CrB-type CaSi (Cmcm)
functional: isotropic Eliashberg theory in PBEsol
isotropic Migdal–Eliashberg critical temperature: 0.0 K

GaPtTi (P6₃/mmc)
functional: r²SCAN
E_form: -0.89 eV/atom

Si₂N₂ICl (Pc)
functional: HSE06
computed smallest direct gap: 5.01 eV

double perovskite NbScSr₂O₆ (P2₁/c)
functional: r²SCAN
static ε_r: 39.4